Simulation summary

[rigid-ion Morse (force field)] SnTiBa2O6 in P4/mmm, no. 123, -1.2% uniaxial strain along [001]: strain energy = 1.133 meV/atom, uniaxial stress (tension positive) = -2.286 GPa
[r²SCAN] ordered In0.75Ga0.25Te0.5Se0.5 in F222, no. 22, +2% uniaxial strain along [001]: strain energy = 1.121 meV/atom, uniaxial stress (tension positive) = 0.620 GPa
[PET-OMat-S (machine-learned potential)] Al3Ag2 in P-3m1, no. 164, -4.5% uniaxial strain along [0001]: strain energy = 13.11 meV/atom, uniaxial stress (tension positive) = -5.348 GPa
[MACE-MPA-0 (machine-learned potential)] WTaS4, atomically thin sheet, -0.75% uniaxial strain in its plane, at right angles to a shortest lattice vector: strain energy = 0.585 meV/atom, uniaxial stress as force per unit width (positive for tension) = -0.804 N/m
[PBEsol] ordered Mg0.5Cd0.25Zn0.25O in Pm, no. 6, +1.12% shear strain between [001] and [010]: strain energy = 0.153 meV/atom, shear stress σs = 0.337 GPa
[PET-OMat-S (machine-learned potential)] CuBa2O2Cl in R-3m, no. 166, +1% biaxial strain in the (0001) plane: strain energy = 1.257 meV/atom, ⟨σ∥⟩ (tension positive) = 0.765 GPa
[PBEsol] Mo4Cr2NbHf in P4/mmm, no. 123, -1% uniaxial strain along [001]: strain energy = 1.611 meV/atom, uniaxial stress (tension positive) = -3.229 GPa
[PBE] Co2GeSi in P21, +1% uniaxial strain along [010]: strain energy = 0.748 meV/atom, uniaxial stress (tension positive) = 2.076 GPa
[PET-OMat-S+D3(BJ) (machine-learned potential)] SnHfS4 in P-3m1, no. 164, +1% uniaxial strain along [11-20]: strain energy = 0.912 meV/atom, uniaxial stress (tension positive) = 1.288 GPa
[MACE-MPA-0 (machine-learned potential)] ReSr3H7 in P6_3/mmc, no. 194, +3% uniaxial strain along [0001]: strain energy = 2.950 meV/atom, uniaxial stress (tension positive) = 1.952 GPa
[MACE-MPA-0 (machine-learned potential)] CaCu5-type Co5La, +1% uniaxial strain along [1-100]: strain energy = 0.126 meV/atom, uniaxial stress (tension positive) = 0.301 GPa
[SevenNet-l3i5 (machine-learned potential)] Ga2InScO6 in R3, no. 146, +2.4% biaxial strain in the (0001) plane: strain energy = 13.72 meV/atom, ⟨σ∥⟩ (tension positive) = 7.929 GPa
[PET-OMAD-S (machine-learned potential)] InSbPAs in Pmm2, no. 25, +0.75% biaxial strain in the (010) plane: strain energy = 0.762 meV/atom, ⟨σ∥⟩ (tension positive) = 0.646 GPa
[MEAM (force field)] Si5C3 in Pm, no. 6, -1% uniaxial strain along [100]: strain energy = 0.859 meV/atom, uniaxial stress (tension positive) = -2.187 GPa
[PET-OMat-S (machine-learned potential)] WMo2Pt6 in C2/m, -0.8% uniaxial strain along [001]: strain energy = 1.249 meV/atom, uniaxial stress (tension positive) = -3.241 GPa
[MACE-MPA-0+D3(BJ) (machine-learned potential)] 1T-tin diselenide in P-3m1, no. 164, +2.25% shear strain between [11-20] and [1-100]: strain energy = 1.224 meV/atom, shear stress σs = 0.678 GPa